First-principles data

Within r2SCAN, OOs2Ti4 (space group Fd-3m, no. 227) is found to have a mean atomic volume of 13.9 A^3/atom.